Calculated properties

Q: What does r2SCAN+rVV10 give for a (112) slab of tetragonal In4As3Te (I-42m, tetragonal)?
A: The surface energy per unit area is 0.42 J/m^2.

Task: estimate the Boltzmann transport with scattering in proportion to the density of states (r2SCAN's bands fitted to HSE06's, with spin-orbit coupling) result for hexagonal Ba3PbO (P63/mmc, hexagonal) (temperature: 300, bands: hse06).
Answer: Seebeck coefficient α (no doping, 300 K, 1/τ ∝ DOS) -52 uV/K

Task: estimate the r2SCAN+rVV10 result for W6B2Se6S9 (P31m).
Answer: rigidity modulus 31 GPa and E 78 GPa

Q: What does r2SCAN+rVV10 give for tetragonal WMo2Sb4AsTe2 (I4/mmm, tetragonal)?
A: The crystallographic density D_x is 9.23 g/cm3, the decomposition energy ΔE_d (compound minus competing phases) is 67 meV atom⁻¹ and the cohesive energy E_c is 4.05 eV per atom.

Task: estimate the r2SCAN meta-GGA result for the (041) surface of ScNiZn (Cmcm) (no spin).
Answer: WF 3.59 eV

Q: What does HSE06 hybrid DFT give for monoclinic SrZn2TiTaN5 (Cc, monoclinic)?
A: The high-frequency relative permittivity is 5.38, the lowest zone-centre optical mode frequency is 73 cm^-1 and the frequency of the highest optical mode at the Γ point (LO–TO splitting included) is 887 cm^-1.

Task: estimate the r2SCAN meta-GGA result for tetragonal AgCu2VSe4 (P-42m, tetragonal).
Answer: heat of formation -0.52 eV per atom

Task: estimate the r2SCAN meta-GGA result for ZnAlRhO4 (Imma).
Answer: ion-clamped dielectric constant (r²SCAN) 4.80

Q: What does HSE06 hybrid DFT give for orthorhombic Tl2GeTa2O4(BO4)(AsO4) (P212121, orthorhombic)?
A: The calculated E_g (direct) is 5.21 eV and the calculated E_gap with SO coupling is 5.08 eV.

Task: estimate the Boltzmann equation in r2SCAN+U result for tetragonal PtVO4 (I41md, tetragonal) (temperature: 300, grain: 50).
Answer: r2SCAN+U BTE mode-averaged phonon linewidth normalized by frequency at 300 K 0.97 % and proportion of κ_lat due to intermode phonon tunnelling at 300 K (Boltzmann transport, r²SCAN+U) 1.95 %

Q: What does r2SCAN meta-GGA give for trigonal ZrW2N4 (P-3m1, trigonal)?
A: The rigidity modulus is 41 GPa and the E is 108 GPa.

Task: estimate the r2SCAN meta-GGA result for Ti5C4O (I4/m).
Answer: net spin moment 0.00 μB per atom

Task: estimate the r2SCAN meta-GGA result for tetragonal AuO (P42/mmc, tetragonal).
Answer: net spin moment 0.00 μB per atom

Task: estimate the r2SCAN meta-GGA result for orthorhombic Au2Be (Pnnm, orthorhombic).
Answer: average volume per atom 15.1 Å^3/atom

Task: estimate the r2SCAN+rVV10 result for rhombohedral Ir4Bi3Sb2S3 (R3, rhombohedral).
Answer: average volume per atom 20.2 Å^3/atom

Task: estimate the r2SCAN+rVV10 result for rhombohedral hafnium molybdate (R-3, rhombohedral).
Answer: net spin moment 0.00 μB per atom